formula & system & theory & remark & electromechanical coupling kt² [%] \\
\hline
AlN (wurtzite), Sc content 33.3% of cation sites & (0001) film at 0% biaxial strain, one quasi-random Al32Sc16N48 cell & DFT-PBEsol & the same calculation in r2SCAN+rVV10 missed its lab check & 24.1 \\
ZnO in the wurtzite structure with 6.25% of its O atoms removed without charge compensation & stress-free, Zn48O45 cell & DFT-PBEsol & not checked against measurements & 5.9 \\